Computed values

1. reaction Ir(EtCp)(cod)* → Ir(cod)* + (EtCp)* on Ir(211) precovered with 7.7 CO per nm², 1.82 nm² cell, cod: 1,5-cyclooctadiene: RPBE//rev-vdW-DF2 (remark: DFT didn't follow the whole path; the reactant is unbound in this method, so this means little) intrinsic activation energy of the surface step, from the adsorbed reactant 1.41 eV
2. reaction Ru(cymene)(chd)* → Ru(chd)* + cymene* on Ru(0001) precovered with 5.7 NH per nm², 1.59 nm² cell, chd: 1,3-cyclohexadiene, cymene: p-cymene: RPBE//rev-vdW-DF2 (remark: the path may rise further; only an estimate, as no saddle converged; the reactant is unbound in this method, so this means little) intrinsic activation energy of the surface step, from the adsorbed reactant 2.04 eV
3. surface reaction cyclo[CH(SiCl)CHCHCHCH](ads) → Cp(ads) + SiCl(ads) on Si-terminated HfSi(210) (b < c < a setting): RPBE//rev-vdW-DF2 (remark: the saddle has no imaginary mode on a rigid slab) intrinsic activation energy of the surface step, from the adsorbed reactant 0.71 eV
4. dissociation of adsorbed Rh(CH₂CHCH₂)(CO)₂ into adsorbed Rh(CH₂CHCH)(CO)₂ and H on H-precovered Rh(111) (9.9 H atoms per nm²), cell cross-section 1.01 nm^2: optB88-vdW//rev-vdW-DF2 (remark: the same calculation in rev-vdW-DF2 missed its lab check on clean surfaces' barriers; the barrier may be too high, as the path starts above the reactants' lowest state) intrinsic activation energy of the surface step, from the adsorbed reactant 1.35 eV, transition-state energy relative to the gas-phase reactant -1.69 eV, transition-state destabilization relative to the clean surface, both energies referenced to the gas (positive = less stable) 0.67 eV
5. AlH(CH₃)₂(ads) → Al(CH₃)₂(ads) + H(ads) on Al/Cu-terminated θ-CuAl₂(101): r2SCAN+rVV10//rev-vdW-DF2 (remark: the same calculation in rev-vdW-DF2 missed its lab check; it probably has a faster way to split) intrinsic activation energy of the surface step, from the adsorbed reactant 0.11 eV, transition-state energy relative to the gas-phase reactant -1.55 eV
6. SiH₃Cl* → SiH₃* + Cl* on tetragonal MoSi₂(112), Si-terminated, 2.4 (CH₃)₃CN nm⁻² precoverage, cell cross-section 1.65 nm^2: optB88-vdW//rev-vdW-DF2 (remark: the same calculation in rev-vdW-DF2 missed its lab check on clean surfaces' barriers; the barrier may be too low, as DFT didn't follow the whole path) intrinsic activation energy of the surface step, from the adsorbed reactant 1.35 eV, reverse barrier height, E_b,rev, from products at infinite separation on the surface 2.17 eV, transition-state energy relative to the gas-phase reactant 0.90 eV
7. reaction Hf(NH3)CpCl2* → Hf(NH2)CpCl2* + H* on Hf/N-terminated HfN(100): RPBE//rev-vdW-DF2 (remark: the barrier may be too low, as DFT didn't follow the whole path) intrinsic activation energy of the surface step, from the adsorbed reactant 0.57 eV
8. TaI₂(a) → TaI(a) + I(a) on Al-terminated Al₃Ta(110) predosed to a coverage of 9.3 C atoms/nm², cell cross-section 1.4 nm^2: r2SCAN+rVV10//rev-vdW-DF2 (remark: the same calculation in rev-vdW-DF2 missed its lab check on clean surfaces' barriers; the surface itself rearranges; the layer rearranges into a lower form than its reference; a pose with a barely broken bond is lower; an adsorbed state may be short-lived; the layer has a lower arrangement that the search missed; counts from the reactant's rearranged layer; the top may be too high, as its layer is in a higher form than the reactant's; the search may have missed a lower arrangement of the layer; may include a further rebuilding of the surface) intrinsic activation energy of the surface step, from the adsorbed reactant 0.64 eV